First-principles data

tetragonal cesium rubidium iron chloride CsRb$_2$FeCl$_5$ (I4/mcm, No. 140) by HSE -> calculated E$_g$ (direct) 3.69 eV
Ca2CrO6Ru (P21/c) by r2SCAN+U -> ratio of bulk to shear moduli (K/G) 1.89, speed of sound (longitudinal) 7.97 km s⁻¹, transverse sound velocity 4.44 km s⁻¹, v$_m$ 4.95 km s⁻¹, T$_{Debye}$ 661 K, minimum phonon thermal conductivity 1.9 W/(m K)
monoclinic bismuth gallium oxide BiGaO$_3$ (Cm, No. 8) by r²SCAN (remark: elastically unstable) -> single-crystal elastic constant C11 237 GPa, single-crystal elastic constant C12 30.2 GPa, single-crystal elastic constant C13 58.7 GPa, single-crystal elastic constant C22 261 GPa, single-crystal elastic constant C23 60.4 GPa, single-crystal elastic constant C33 121 GPa
CsAl3(Se2O5)3(SeO3)2 (P-62c) by r²SCAN -> magnitude of e²qQ/h at the Al site 5.37 MHz, highest NQR transition frequency for Al 1.61 MHz
ZrNbTe3 (C2/m) by r2SCAN+rVV10 -> V$_{zz}$(Zr) 5.63 ×10²¹ V/m², EFG asymmetry parameter η at the Zr site 0.69, magnitude of e²qQ/h at the Zr site 24.0 MHz, highest NQR transition frequency for Zr 6.67 MHz, V$_{zz}$(Nb) -5.64 ×10²¹ V/m², EFG asymmetry parameter η at the Nb site 0.67
orthorhombic SmAsTe (Pnma, No. 62) by r2SCAN+rVV10 (remark: 4f levels left out) -> convex hull distance ΔE$_{hull}$ 0.0 meV per atom, mass per unit volume 7.48 g cm⁻³, ΔH$_f$ (incl. SOC) -1.431 eV/atom
ScNi3Cu2 (P6/mmm) by r²SCAN -> bulk resistivity times mean free path along the axis where the product is largest 11.5 ×10⁻¹⁶ Ω m²
triclinic C$_{14}$H$_8$Cl$_2$N$_2$O$_4$ (P-1, No. 2) by r2SCAN+rVV10 -> heat of formation -0.23 eV/atom
orthorhombic KBi$_3$O$_4$I$_2$ (Amm2, No. 38) by r²SCAN -> magnitude of e²qQ/h at the O site 4.60 MHz, highest NQR transition frequency for O 1.36 MHz
triclinic SrCuZn(PO$_4$)$_2$ (P-1, No. 2) by r2SCAN+U -> site-averaged Cu spin moment (incl. induced contributions) 1 μB
monoclinic La$_2$IrZn$_2$ intermetallic (C2/m, No. 12) by r²SCAN (remark: metallic, and in good metals electrons carry most of the heat) -> ratio of bulk to shear moduli (K/G) 2.89, speed of sound (longitudinal) 3.28 km s⁻¹, transverse sound velocity 1.60 km s⁻¹, v$_m$ 1.79 km s⁻¹, T$_{Debye}$ 184 K, minimum phonon thermal conductivity 0.43 W/(m K)
orthorhombic calcium aluminum phosphide Ca$_3$AlP$_3$ (Pnma, No. 62) by r²SCAN -> single-crystal elastic constant C11 83.7 GPa, single-crystal elastic constant C12 37.9 GPa, single-crystal elastic constant C13 30.2 GPa, single-crystal elastic constant C22 127 GPa, single-crystal elastic constant C23 31.7 GPa, single-crystal elastic constant C33 91.8 GPa
orthorhombic cerium rhodium antimonide CeRhSb (Pnma, No. 62) by r²SCAN -> distance between the nearest rhodium and antimony atoms 2.69 Å, distance between the nearest cerium and rhodium atoms 3.02 Å
trigonal lanthanum rhodium germanide La$_2$RhGe$_6$ (P-3m1, No. 164) by r²SCAN -> lanthanum 5d density of states at the Fermi energy per eV per lanthanum atom 0.24, lanthanum 4f density of states at the Fermi energy per eV per lanthanum atom 0.11, rhodium 4d density of states at the Fermi energy per eV per rhodium atom 0.28, germanium 4s density of states at the Fermi energy per eV per germanium atom 0.045, germanium 4p density of states at the Fermi energy per eV per germanium atom 0.22
triclinic Li$_3$AsO$_4$·8H$_2$O (P1, No. 1) by r2SCAN+rVV10 -> electron effective mass 0.58 m₀
rhombohedral rubidium zinc chloride Rb$_6$ZnCl$_8$ (R-3, No. 148) by r2SCAN+rVV10 -> distance between the nearest zinc and chlorine atoms 2.51 Å, distance between the nearest rubidium and chlorine atoms 3.20 Å